First-principles data

compound  space group  theory  shortest Nb nearest-neighbor distance [Å]
NbTi$_3$O$_8$  P2/m, #10  PBEsol  1.996